crystal & theory & remark & Δ$_{r}$H(298 K) [kJ mol⁻¹] \\
\hline
protolytic elimination of HI from TaI$_{5}$ + HCOOH to form Ta(HCOO)I$_{4}$ in the gas phase & PW6B95-D3(BJ)//ωB97X-D3(BJ) & the same calculation in ωB97M-V missed its lab check on transition metals' reaction enthalpies & -16.7 \\
gas-phase oxidative addition of SiH$_{2}$Cl$_{2}$ to RhH(CO)$_{3}$ to form RhH(SiH$_{2}$Cl)Cl(CO)$_{3}$ & PBE0-D3(BJ)//ωB97X-D3(BJ) & the same calculation in ωB97M-V missed its lab check on transition metals' reaction enthalpies & 6.5 \\